Computed values

PBEsol run on Si₂CGe [Cm, no. 8] finished: DOS near E_F (about ±0.4 eV) = 0.128 states/eV per atom
PBE+D3(BJ) run on TiBr₃Cl [P2, no. 3] finished: nearest-neighbor distance averaged over Cl atoms = 2.370 Å, nearest-neighbor distance averaged over Br atoms = 2.404 Å
r2SCAN run on WMo₂C₃ [P6̄m2, no. 187], vanadium at the molybdenum position, on 1 of 8 sublattice sites finished: a-axis lattice constant = 2.908 Å, c-axis lattice parameter = 8.448 Å, average distance from the dopant site to its 6 nearest neighbors = 2.173 Å, relative variation of the volume per atom = -0.900 %
rev-vdW-DF2 run on TaIrSi [Pnma, no. 62] (remark: doubtful: it includes the strain energy of another functional's geometry) finished: formation energy per atom = -0.8 eV/atom